According to r2SCAN meta-GGA, Sc6SnGeO4 (C2/m, #12) has an average O-site bond length (6 nearest neighbors) of 2.245 Å.
According to r2SCAN meta-GGA, La4PTe2O (P2/m) has an average O-site bond length (6 nearest neighbors) of 2.760 Å.